When WSe<sub>2</sub>(0001) with a RbLaSe<sub>2</sub>(0001) overlayer is calculated with r²SCAN+rVV10 with HSE06 band edges, the valence band discontinuity ΔE<sub>v</sub> (positive if higher in RbLaSe<sub>2</sub>) is 1.01 eV and the conduction band discontinuity ΔE<sub>c</sub> (positive if higher in RbLaSe<sub>2</sub>) is 2.46 eV. We ran r²SCAN+rVV10 on the Ca-terminated CaSnO<sub>3</sub>(010)–Sn(100) interface and found that its interlayer distance at the interface is 2.63 Å. We ran r²SCAN+rVV10 on InSe(0001) [P-6m2]/PbS(111) and found that its W<sub>sep</sub> is 0.272 J m⁻², its d<sub>min</sub> (film–substrate) is 3.51 Å and its interface dipole (ID) is 0.658 eV. We ran an optimally tuned hybrid with spin-orbit coupling on CsSO<sub>3</sub>F in P2<sub>1</sub>/c, No. 14 and found that its calculated energy band gap is 10.50 eV. We ran r²SCAN+rVV10 with HSE06 band edges on the TiN(100)/1L-PtTe<sub>2</sub> contact (remark: this method failed a lab check: a barrier's change between two contacts, against spectra) and found that its electron injection barrier is 0.466 eV and its hole injection barrier is 0.185 eV. We ran DFT-r2SCAN on Hf3SiO8 in P-43m and found that its modulus of rigidity is 99 GPa and its elastic modulus (E) is 263 GPa. When Im-3m Nb(110) on P-43m Cu3TaS4(110) is calculated with r²SCAN+rVV10 (remark: this method failed a lab check: work of separation), the W<sub>sep</sub> is 2.74 J m⁻². We ran a dielectric-dependent hybrid + SOC on Sr0.5Ca0.5SnO3/LaScO3 on Sr0.5Ca0.5SnO3(001) and found that its valence band discontinuity ΔE<sub>v</sub> (positive if higher in Sr<sub>0.5</sub>Ca<sub>0.5</sub>SnO<sub>3</sub>) is -0.766 eV, its calculated bandgap of Sr<sub>0.5</sub>Ca<sub>0.5</sub>SnO<sub>3</sub> is 4.62 eV and its calculated bandgap of LaScO<sub>3</sub> is 6.19 eV. When InP(110) with a cubic La<sub>2</sub>O<sub>3</sub>(110) overlayer is calculated with r²SCAN+rVV10 with HSE06 band edges, the valence band discontinuity ΔE<sub>v</sub> (positive if higher in La<sub>2</sub>O<sub>3</sub>) is -2.24 eV and the conduction band discontinuity ΔE<sub>c</sub> (positive if higher in La<sub>2</sub>O<sub>3</sub>) is 1.28 eV. We ran r²SCAN+rVV10 with HSE06 band edges on the Pt<sub>3</sub>Sn(111)/1L-arsenene contact (remark: this method failed a lab check: a barrier's change between two contacts, against spectra) and found that its electron injection barrier is 0.743 eV and its hole injection barrier is 1.36 eV. When Na(110) deposited on FeBO<sub>3</sub>(10-14) is calculated with r²SCAN+rVV10 with HSE06 band edges (remark: this method failed a lab check: a barrier's change between two metals on one substrate), the electron injection barrier is 1.03 eV and the hole injection barrier is 2.70 eV. When a LaTl/HfO<sub>2</sub> stack is calculated with DFT-r2SCAN (remark: a learned potential made the glass), the metal work function after separation from the dielectric is 2.65 eV and the W<sub>sep</sub> (unrelaxed) is 2.64 J m⁻². When LiPd2Pt in Cmmm is calculated with DFT-r2SCAN, the formation energy is -0.38 eV/atom. We ran r²SCAN+rVV10 on Sb<sub>2</sub>S<sub>3</sub>(100)/GeSe(001) and found that its W<sub>sep</sub> is 0.425 J m⁻², its d<sub>min</sub> (film–substrate) is 3.44 Å and its interface dipole (ID) is 0.170 eV. When Fm-3m Au(111) on Cmcm Ta3N5(001) is calculated with r²SCAN+rVV10 with HSE06 band edges (remark: this method failed a lab check: a barrier's change between two metals on one substrate), the electron injection barrier is 1.06 eV and the hole injection barrier is 1.17 eV. We ran r²SCAN+rVV10 on Sb<sub>2</sub>Se<sub>3</sub>(101)/BaZrN<sub>2</sub>(001) and found that its W<sub>sep</sub> is 0.465 J m⁻², its d<sub>min</sub> (film–substrate) is 3.09 Å and its interface dipole (ID) is 2.47 eV. We ran r²SCAN+rVV10 on the (103) chalcopyrite CdSiAs<sub>2</sub> surface in I-42d, No. 122 and found that its specific surface energy is 0.89 J m⁻². We ran r²SCAN+rVV10 on Pnma SrCaGe(001) on Fm-3m SrO(100) and found that its W<sub>sep</sub> is 0.533 J m⁻², its d<sub>min</sub> (film–substrate) is 2.50 Å and its interface dipole (ID) is 1.70 eV. When ErMg(110) deposited on ZnSnF<sub>6</sub>(01-12) is calculated with r²SCAN+rVV10 with HSE06 band edges (remark: this method failed a lab check: a barrier's change between two metals on one substrate; 4f levels left out), the electron injection barrier is 0.665 eV and the hole injection barrier is 5.66 eV. We ran DFT-PBEsol on MoFeP in Pnma, No. 62 and found that its theoretical density is 8.59 g/cm3, its decomposition energy ΔE<sub>d</sub> (compound minus competing phases) is -164 meV per atom and its electronic DOS g(E<sub>F</sub>) is 0.88 per eV per atom. We ran r²SCAN+rVV10 with HSE06 band edges on Ta<sub>2</sub>Ni(110) deposited on rhombohedral GeTe(11-20) (remark: this method failed a lab check: a barrier's change between two metals on one substrate) and found that its electron injection barrier is 0.818 eV. We ran HSE06 + SOC on the interface of Zn<sub>0.8125</sub>Mg<sub>0.1875</sub>Se with In<sub>0.125</sub>Al<sub>0.25</sub>Ga<sub>0.625</sub>As on Ge(110) and found that its valence band discontinuity ΔE<sub>v</sub> (positive if higher in Zn<sub>0.8125</sub>Mg<sub>0.1875</sub>Se) is -1.03 eV, its calculated bandgap of Zn<sub>0.8125</sub>Mg<sub>0.1875</sub>Se is 2.50 eV and its calculated bandgap of In<sub>0.125</sub>Al<sub>0.25</sub>Ga<sub>0.625</sub>As is 1.50 eV. When an Al<sub>3</sub>Ti/HfO<sub>2</sub> stack is calculated with r²SCAN with HSE06 band edges (remark: a learned potential made the glass; doubtful), the hole injection barrier is 4.37 eV. We ran r²SCAN+rVV10 on Pt(111) on SrHfO3(001) (orthorhombic perovskite structure) (remark: this method failed a lab check: a work of adhesion's change between two substrates) and found that its W<sub>sep</sub> is 1.44 J m⁻², its work of adhesion (limited to the metal's work of cohesion) is 1.44 J m⁻² and its equilibrium contact angle is 108 degrees. We ran r²SCAN+rVV10 with HSE06 band edges on Ta(110) deposited on ScAl<sub>3</sub>N<sub>4</sub>(010) [wurtzite (11-20)] (remark: this method failed a lab check: a barrier's change between two metals on one substrate) and found that its electron injection barrier is 1.86 eV and its hole injection barrier is 3.18 eV. When F-43m ZnS(110) on Pnma YCuS2(100) is calculated with r²SCAN+rVV10, the W<sub>sep</sub> is 0.291 J m⁻², the d<sub>min</sub> (film–substrate) is 2.34 Å and the interface dipole (ID) is -0.00508 eV. When Pd(111)/Ba<sub>3</sub>P<sub>2</sub>O<sub>8</sub>(0001), lattice match 2 is calculated with r²SCAN+rVV10, the d<sub>min</sub> (film–substrate) is 2.97 Å and the interface dipole (ID) is 1.80 eV. We ran r²SCAN+rVV10 on Cs<sub>2</sub>PtC<sub>2</sub>(10-10)/CdTe(110) and found that its W<sub>sep</sub> is 0.207 J m⁻², its d<sub>min</sub> (film–substrate) is 3.81 Å and its interface dipole (ID) is -1.90 eV. We ran DFT-r2SCAN on a-SiO<sub>2</sub>/a-HfO<sub>2</sub> (oxide layer: 75% Nb + 25% Ti) (remark: a learned potential made the glass) and found that its extra thickness is 3.16 Å and its formation energy per cation from the crystalline oxide is 0.058 eV. When P42/mnm TaO2(100) on R-3c Al2O3(01-12), fit 2 is calculated with r²SCAN+rVV10 with HSE06 band edges (remark: this method failed a lab check: a barrier's change between two metals on one substrate), the electron injection barrier is 3.50 eV and the hole injection barrier is 4.69 eV. We ran r²SCAN+rVV10 on Au(111)/GeS(100) (remark: this method failed a lab check: work of separation) and found that its W<sub>sep</sub> is 0.838 J m⁻². We ran the RPA on formation and cohesion (on r²SCAN's orbitals) on Th<sub>2</sub>Tl in I4/mcm, No. 140 and found that its RPA formation energy is -0.23 eV/atom.